DFT results

compound; space group; system; method; linear thermal expansivity α averaged over 300–800 K in molecular dynamics with a DFT-corrected ML force field [ppm/°C]
Cs2Ag3TeBr3; P21; temperature: 800; PET-MAD corrected by r2SCAN+rVV10, by classical dynamics; 48.3